Task: estimate the r²SCAN result for interstitially incorporated Al in amorphous Ge2As3Se5 (charge state +1, ground-state site in each structural model, averaged over models) (remark: this method missed its lab check; a learned potential made the glass; the guest binds to a flaw of the glass in some cells).
Answer: shortest Al–X distance (X = any atom) 2.38 Å

Q: What does PBEsol give for Pt-site Al impurity at the 60° dislocation (b = 1/2⟨110⟩) in platinum in Fm-3m (b = 1/2⟨110⟩, line direction ⟨110⟩, slip plane (111), defect spacing of 8.3 Å along the line)?
A: The dNN(Al) in the bulk is 2.72 Å and the Löwdin charge of Al in the bulk is -0.48 e.

Task: estimate the r²SCAN result for Al on Cd's site at the Cd core of the Frank partial of interstitial type in cadmium telluride in F-43m (partial with b = 1/3⟨111⟩ bounding a (111) stacking fault, ξ ∥ ⟨110⟩, lowest-energy core of those found, 1 defect per 18.5 Å of line length).
Answer: nearest-neighbor distance of Al in bulk, q = +1 2.66 Å and Löwdin charge of Al in the bulk, charge state +1 0.26 e